Simulation summary

Task: estimate the PW6B95-D3(BJ)//ωB97X-D3(BJ) result for the gas-phase reaction Hf(CH3)2Cp2 + Si(OH)(OSiH3)3 → Hf(CH3)2Cp(OH) + Si(OSiH3)3(cyclo[CHCHCHCHCH]) (second reactant: a molecular model of a lone silanol; surface modeled: silica) (remark: not checked against measurements).
Answer: ΔH_rxn at 298 K 110.3 kJ/mol

Q: What does ωB97X-D3(BJ) give for the gas-phase ligand exchange GaH(C2H5)2 + SiH4 → GaH2(C2H5) + SiH3CH2CH3?
A: The d(Ga-C) for the reacting bond of reactant 1 is 1.97 Å, the Ga-C Mayer BO (reacting bond, reactant 1) is 1.01, the Ga Hirshfeld charge (first reactant) is 0.46 e, the R_Si–H (reacting bond in reactant 2) is 1.48 Å, the Mayer bond order (MBO) of the reactive Si–H bond in the second reactant is 0.96 and the Hirshfeld charge at the Si center of the second reactant is 0.29 e.

Q: What does r2SCAN+rVV10//rev-vdW-DF2 give for the reaction HF* → F* + H* on Si-terminated HfSi(210) (axes b < c < a) (remark: not checked against measurements)?
A: The surface reaction energy ΔE, each adsorbate in its own cell is -1.37 eV.

Q: What does r2SCAN molecular dynamics give for one impact of a neutral 50 eV Ne atom on HfO₂(-111) (monoclinic, clean surface) (incidence ⊥ surface, O 0.80 Å off the incident axis at depth 1.2 Å, Hf 1.59 Å off it at depth 1.2 Å, slab T = 0 K, depth from the top host atom (+ below, − above)) (remark: one trajectory, not a mean)?
A: The projectile depth at 0.6 fs is -2.42 Å, the projectile depth at 3.6 fs is -1.77 Å, the projectile depth at 6.5 fs is -1.12 Å, the projectile depth at 9.5 fs is -0.47 Å, the projectile depth at 12.7 fs is 0.17 Å and the projectile depth at 14.1 fs is 0.42 Å.

Q: What does HSE06-D3(BJ)//r2SCAN+rVV10 with a CCSD(T) cluster correction give for the etch step (*O)SiF3 + Cl2(g) → *OCl + SiClF3(g) (Cl2 breaking the last Si-O back bond; once the site has reacted with 2 HF) on NH₂-terminated α-cristobalite SiO₂(101) at 4.9 NH₂ nm⁻² (in-plane cell area of 1.63 nm²) (remark: not checked against measurements; the surface is metastable, as it has a lower form)?
A: The energy change on adsorption of the intact reactant (negative if bound) is -0.45 eV, the reaction energy from separated reactants to separated products is 1.63 eV, the energy of the adsorbed products relative to the separated reactants is 1.32 eV and the desorption energy of the gas-phase product is 0.31 eV.

Task: estimate the CCSD(T)//ωB97X-D3(BJ) result for the ligand-exchange pathway from GaHF₂ + AlH₃ to GaH₂F + AlH₂F in the gas phase (remark: not checked against measurements).
Answer: ΔH_rxn at 298 K -102.0 kJ/mol

Q: What does HSE06 on r2SCAN+rVV10 geometries give for ZnS, layered hexagonal, buckling suppressed by constraint, Mg dopant on 16.7% of cation sites (fully relaxed Zn₄₀Mg₈S₄₈ supercell, one special quasi-random structure) (remark: not checked against measurements)?
A: The energy difference from the wurtzite phase, E − E_wurtzite is 291.9 meV per formula unit.

Task: estimate the r2SCAN with HSE06 band edges result for an As interstitial in ZrSiO₄ (space group I4₁/amd) (best-case growth conditions for incorporation, μ_As = 0 eV with the elemental standard state as zero) (remark: a lower state may be missing; not checked against measurements).
Answer: defect formation energy at the valence band maximum (q = -4) 29.00 eV

Task: estimate the LDA result for (Zn, Si) co-doped layered hexagonal AlN with 16.7% Zn and 16.7% Si on the cation sites, layers held flat (film constrained in plane to the (0001) net of the wurtzite phase, equibiaxial strain +3%, alloy modeled by one Al₃₂Zn₈Si₈N₄₈ SQS) (remark: not checked against measurements).
Answer: relative energy (wurtzite film = 0) 288.0 meV per formula unit

Q: What does HSE06 give for a vacancy–P defect pair (V_N–P_Si) in β-Si₃N₄ (3-fold Si-coordinated N site, mean distance 1.74 Å, total magnetic moment 1 μB for q = +1 and 0 μB for q = 0) (remark: one charge is never the lowest (negative U))?
A: The configuration coordinate displacement ΔQ for the +1/0 transition is 1.67 amu^½ Å and the maximum atomic displacement between charge states +1 and 0 is 0.18 Å.

Q: What does CCSD(T) with measured sublimation enthalpies give for the reaction MoOCl4(g) + 4/3 NH3(g) → Mo(s) + 1/6 N2(g) + NO(g) + 4 HCl(g)?
A: The ΔrH(298 K) is 3.22 eV.

Q: What does ωB97M-V//r2SCAN+rVV10 give for the etch reaction LaF3(s) + 3 Htfac(g) → La(tfac)3(g) + 3 HF(g) (tfac = trifluoroacetylacetonate) of LaF₃ (bulk) (space group P-3c1) (remark: only r2SCAN+rVV10 has a lab check's verdict)?
A: The ΔE_rxn per atom removed (overall reaction) is 3.51 eV.